First-principles data

Ti3C2N (space group Immm); DFT (r2SCAN); electronic DOS in a window of about ±0.2 eV centered on the Fermi energy 0.248 states/eV per atom
HfTa2VC3 (space group R3m), +2% biaxial strain in the (0001) plane, other dimensions held; DFT (r2SCAN); electronic DOS in a window of about ±0.2 eV centered on the Fermi energy 0.685 states/eV per atom; ΔE vs. the undeformed cell 15.66 meV/atom; mean in-plane stress (negative in compression) 10.05 GPa
UCo2Ge2 (space group No. 139), +1.6% biaxial strain in the (001) plane; PBEsol+SOC (remark: doubtful: the cells may be in different spin or electronic states, so their differences needn't come from the stated change); electronic DOS in a window of about ±0.2 eV centered on the Fermi energy 1.439 states/eV per atom; maximum spin magnetic moment on a single atom 1.131 μB; maximum on-site orbital magnetic moment (absolute value) 1.904 μB
Pt2In (space group No. 194); WC; electronic DOS in a window of about ±0.2 eV centered on the Fermi energy 0.313 states/eV per atom
Mn2CoPt2Ni3 (space group No. 38); mBEEF; electronic DOS in a window of about ±0.2 eV centered on the Fermi energy 0.482 states/eV per atom; spin polarization near the Fermi level -30.29 %; maximum spin magnetic moment on a single atom 3.863 μB
Hf2Zn3Al3 (space group No. 47); DFT-PBEsol; electronic DOS in a window of about ±0.2 eV centered on the Fermi energy 0.271 states/eV per atom
MgHfNi4 (space group F-43m); BEEF-vdW; electronic DOS in a window of about ±0.2 eV centered on the Fermi energy 0.735 states/eV per atom; arithmetic mean of the Voigt and Reuss shear moduli 70.07 GPa; Young's modulus (Voigt–Reuss–Hill average) 181.9 GPa; single-crystal elastic constant C11 221.2 GPa; single-crystal elastic constant C12 114.3 GPa; single-crystal elastic constant C44 83.99 GPa
Hf2NiSi2 (space group C2/m), +2.4% biaxial strain in the (001) plane; DFT (LDA); electronic DOS in a window of about ±0.2 eV centered on the Fermi energy 0.479 states/eV per atom
Y2PdGe6 (space group No. 38); DFT (r2SCAN) (remark: doubtful: the k-mesh, or the interpolation on it, may be too coarse); electronic DOS in a window of about ±0.2 eV centered on the Fermi energy 0.241 states/eV per atom
YScSe (space group No. 129), +1.6% biaxial strain in the (001) plane; LAK; electronic DOS in a window of about ±0.2 eV centered on the Fermi energy 0.744 states/eV per atom
Sc2PtCu2 (space group I4/mmm), -2.4% uniaxial strain along [110]; DFT (r2SCAN); electronic DOS in a window of about ±0.2 eV centered on the Fermi energy 0.361 states/eV per atom; ΔE vs. the undeformed cell 5.501 meV/atom; σ_uniaxial (tensile > 0) -4.528 GPa
Rh7Cd (space group Fm-3m); r2SCAN+SOC; electronic DOS in a window of about ±0.2 eV centered on the Fermi energy 1.137 states/eV per atom